{"formula": "Cu3Al", "sg": "P4/mmm", "xc": "r2SCAN", "reflectance at a wavelength of 450 nm [%]": 50, "reflectance at a wavelength of 550 nm [%]": 33, "reflectance at a wavelength of 633 nm [%]": 89, "reflectance at a wavelength of 650 nm [%]": 91}